Calculations on Ca/Mo co-substituted Pca2₁ HfO₂ (Ca on 3.12% of cation sites, Mo on 3.12% of cation sites) (stress-free, one quasi-random Hf30CaMoO64 cell) with r2SCAN+rVV10 yield a density of 10.178 g/cm³ and an effective polar phonon frequency of 303 cm-1.
Calculations on randomly placed Pt atoms on Cu sites in Cu in Fm-3m (12.0 per 100 lattice sites) with DFT (PBEsol) yield a density of 11.2 g/cm³ and a volume change from the perfect crystal with as many sites (uncertain by 0.5 points or more) of 4.9 %.
With DFT (PBEsol), we obtain for silver atoms randomly occupying aluminum lattice sites in Al in Fm3̄m, #225 (12.0 per 100 lattice sites) a density of 3.75 g/cm³ and a volume change from the perfect crystal with as many sites (uncertain by 0.5 points or more) of 0.3 %.
With r2SCAN+rVV10, we obtain for tetragonal (P42/nmc) ZrO2 with Y on 6.25% of the cation sites and V on 6.25% of the cation sites (stress-free, one quasi-random Zr28Y2V2O64 cell) a density of 5.917 g/cm³ and an effective polar phonon frequency of 244 cm-1.
Calculations on monoclinic (P21/c) ZrO2 with Y on 6.25% of the cation sites and Cl on 3.12% of the anion sites (stress-free, one quasi-random Zr30Y2O62Cl2 cell) with r2SCAN+rVV10 yield a density of 5.801 g/cm³ and an effective polar phonon frequency of 335 cm-1.
Calculations on randomly placed Mg atoms on Ir sites in Ir in Fm-3m (12.0 per 100 lattice sites) with DFT (PBEsol) yield a density of 20.1 g/cm³ and a volume change from the perfect crystal with as many sites (uncertain by 0.5 points or more) of 0.9 %.
With DFT (PBEsol), we obtain for fluorine atoms randomly occupying rhodium lattice sites in RhAl in Pm3̄m, #221 (11.8 per 100 lattice sites, or 24% of the Rh sites) (remark: the lattice partly rebuilt itself on relaxing) a density of 6.86 g/cm³ and a volume change from the perfect crystal with as many sites (uncertain by 0.5 points or more) of 1.6 %.
With r2SCAN+rVV10, we obtain for wurtzite ZnS doped with 50% Cd on the cation sites (stress-free, one quasi-random Zn24Cd24S48 cell) a density of 4.561 g/cm³, an effective polar phonon frequency (perpendicular to c) of 253 cm-1 and an effective polar phonon frequency (along c) of 249 cm-1.
With rev-vdW-DF2, we obtain for solid Cr(C15H22)(CO)3 (C15H22 has SMILES Cc1ccc2c(c1)C(C)(C)CCCC2C) (molecular crystal, space group P212121, 4 formula units per primitive cell) a density of 1.393 g/cm³, a shortest lattice constant of 9.167 Å, a middle lattice constant of 10.080 Å and a longest lattice constant of 17.460 Å.
With DFT (PBEsol), we obtain for chlorine atoms randomly occupying aluminum lattice sites in TiAl in P4/mmm, #123 (5.9 per 100 lattice sites, or 12% of the Al sites) (remark: many defects may have changed form on relaxing) a density of 3.90 g/cm³ and a volume change from the perfect crystal with as many sites (uncertain by 0.5 points or more) of 2.2 %.
Calculations on polar Pca2₁ Hf₀.₅Zr₀.₅O₂ containing Tb on 18.8% of cation sites together with compensating O-site vacancies on 4.69% of O sites (stress-free, one quasi-random Hf13Zr13Tb6O61 cell) with r2SCAN+rVV10 (remark: the polar phase is strongly distorted; a more distorted form of the stress-free polar phase is lower) yield a density of 8.141 g/cm³ and an effective polar phonon frequency of 266 cm-1.
Calculations on wurtzite GaN doped with 25% Cr on the cation sites (stress-free, one quasi-random Ga36Cr12N48 cell) with r2SCAN+rVV10 (remark: an electronic state is unsure) yield a density of 5.789 g/cm³.
With r2SCAN+rVV10, we obtain for strontium- and titanium-codoped wurtzite GaN, with 25% and 25% of cation sites occupied, respectively (stress-free, one quasi-random Ga24Sr12Ti12N48 cell) a density of 5.098 g/cm³, an effective polar phonon frequency (perpendicular to c) of 465 cm-1 and an effective polar phonon frequency (along c) of 403 cm-1.
With r2SCAN+rVV10, we obtain for P42/nmc-phase ZrO₂ whose cation sites are 12.5% Al and whose O sites are 3.12% vacant, the vacancies compensating the dopant (clamped to the polar phase's (111) plane at 0% biaxial strain, in its own lowest orientation, one quasi-random Zr28Al4O62 cell) (remark: the tetragonal cell is distorted, and is tetragonal only on average) a density of 5.693 g/cm³ and an effective polar phonon frequency of 278 cm-1.
Calculations on vacancy-compensated N-doped HfO₂ (monoclinic, P21/c) with 3.12% N on anion sites and 1.56% vacancies on O sites (clamped to the polar phase's (001) plane at 0% biaxial strain, in its own lowest orientation, Hf32O61N2 cell) with r2SCAN+rVV10 yield a density of 10.213 g/cm³ and an effective polar phonon frequency of 350 cm-1.
With DFT (PBEsol), we obtain for aluminum atoms randomly occupying silicon lattice sites in TiSi₂ in Fddd, #70 (2.9 per 100 lattice sites, or 4% of the Si sites) a density of 4.14 g/cm³ and a volume change from the perfect crystal with as many sites (uncertain by 0.5 points or more) of 0.9 %.
With rev-vdW-DF2, we obtain for solid Hg2(S2CNEt2)4 (molecular crystal, space group P21/c, 2 formula units per primitive cell) a density of 2.075 g/cm³ and a lattice constant along the unique axis of 10.902 Å.
Calculations on La/V co-substituted Pca2₁ HfO₂ (La on 6.25% of cation sites, V on 6.25% of cation sites) (stress-free, one quasi-random Hf28La2V2O64 cell) with r2SCAN+rVV10 yield a density of 9.793 g/cm³ and an effective polar phonon frequency of 255 cm-1.
Calculations on Mg+Nb co-substituted ZrO₂ with the tetragonal P42/nmc structure (cation-site fractions: 6.25% Mg, 12.5% Nb) (stress-free, one quasi-random Zr26Nb4Mg2O64 cell) with r2SCAN+rVV10 yield a density of 5.941 g/cm³ and an effective polar phonon frequency of 198 cm-1.
With r2SCAN+rVV10, we obtain for P42/nmc-phase ZrO₂ whose cation sites are 12.5% Eu and whose O sites are 3.12% vacant, the vacancies compensating the dopant (stress-free, one quasi-random Zr28Eu4O62 cell) a density of 6.300 g/cm³.
Calculations on Ca/Ta co-substituted Pca2₁ Hf₀.₅Zr₀.₅O₂ (Ca on 6.25% of cation sites, Ta on 12.5% of cation sites) (stress-free, one quasi-random Hf13Zr13Ta4Ca2O64 cell) with r2SCAN+rVV10 yield a density of 8.261 g/cm³ and an effective polar phonon frequency of 300 cm-1.
Calculations on fluorine atoms randomly occupying silicon lattice sites in NiSi in Pnma, #62 (6.2 per 100 lattice sites, or 12% of the Si sites) with DFT (PBEsol) (remark: many defects may have changed form on relaxing; a cell changed shape, which a film might not allow) yield a density of 6.02 g/cm³ and a volume change from the perfect crystal with as many sites (uncertain by 0.5 points or more) of -0.2 %.
Calculations on Sr+W co-substituted HfO₂ with the tetragonal P42/nmc structure (cation-site fractions: 3.12% Sr, 3.12% W) (stress-free, one quasi-random Hf30SrWO64 cell) with r2SCAN+rVV10 (remark: the tetragonal cell is distorted, and is tetragonal only on average) yield a density of 10.323 g/cm³ and an effective polar phonon frequency of 204 cm-1.
With DFT (PBEsol), we obtain for amorphous Co50Ti50 (melt-quenched, begun with parallel moments) (remark: a learned potential made the glass) a density of 6.85 g/cm³.
Calculations on solid Pr(C13H23)3 (C13H23 has SMILES C=C(C=C([CH2-])C(C)(C)C)C(C)(C)C) (molecular crystal, space group P-1, 2 formula units per primitive cell) with rev-vdW-DF2 yield a density of 1.221 g/cm³.
With DFT (PBEsol), we obtain for randomly placed Mo atoms on Rh sites in Rh in Fm-3m (12.0 per 100 lattice sites) a density of 12.4 g/cm³ and a volume change from the perfect crystal with as many sites (uncertain by 0.5 points or more) of 1.4 %.
With rev-vdW-DF2, we obtain for solid Fe(C9H10BN6)2 (C9H10BN6 has SMILES c1cnn([BH-](n2cccn2)n2cccn2)c1) (molecular crystal, space group P42/ncm, 4 formula units per primitive cell) a density of 1.525 g/cm³, a lattice constant a of 16.888 Å, a lattice constant c of 7.358 Å and a lowest optical phonon wavenumber at Γ of 7 cm-1.
With r2SCAN+rVV10, we obtain for HfO₂:La,P (3.12 and 3.12 cat%, respectively) in the monoclinic P21/c phase (stress-free, one quasi-random Hf30LaPO64 cell) a density of 9.716 g/cm³ and an effective polar phonon frequency of 329 cm-1.
Calculations on aluminum atoms randomly occupying cobalt lattice sites in CoAl in Pm3̄m, #221 (6.1 per 100 lattice sites, or 12% of the Co sites, begun with parallel moments) with DFT (PBEsol) yield a density of 5.83 g/cm³ and a volume change from the perfect crystal with as many sites (uncertain by 0.5 points or more) of 4.1 %.
Calculations on hafnium atoms randomly occupying ruthenium lattice sites in Ru in P6₃/mmc, #194 (3.1 per 100 lattice sites) with DFT (PBEsol) yield a density of 12.8 g/cm³ and a volume change from the perfect crystal with as many sites (uncertain by 0.5 points or more) of 1.4 %.
Calculations on iridium atoms randomly occupying aluminum lattice sites in Al₃Sc in Pm3̄m, #221 (2.9 per 100 lattice sites, or 4% of the Al sites) with DFT (PBEsol) yield a density of 3.58 g/cm³ and a volume change from the perfect crystal with as many sites (uncertain by 0.5 points or more) of -0.9 %.
Calculations on a random distribution of nickel vacancies in Ni₃Al in Pm3̄m, #221 (5.8 per 100 lattice sites, or 8% of the Ni sites, begun with parallel moments) with DFT (PBEsol) yield a density of 7.35 g/cm³ and a volume change from the perfect crystal with as many sites (uncertain by 0.5 points or more) of -1.4 %.